First-principles data

## KNa2PO3S [Cm]
SevenNet-l3i5 (machine-learned potential) results
formation energy: -1.89 eV per atom

## YNi4Si [Cmmm]
r²SCAN results
density: 7.319 g/cm³
mean distance to the nearest neighbour: 2.428 Å
lattice constant a: 5.029 Å
lattice constant b: 8.117 Å
lattice constant c: 3.910 Å
mean distance from the Si site to its 8 nearest neighbours: 2.363 Å

## tetragonal SrMg4 [I4/m, tetragonal]
GGA-PBEsol results
formation energy: -0.01 eV per atom

## rhombohedral ZnIn2Se4 [R3m, rhombohedral]
HSEsol results
calculated band gap: 0.69 eV
measured: ZnIn2Se4 (phase not stated): band gap = 1.82 eV (single crystal, photoelectric measurements)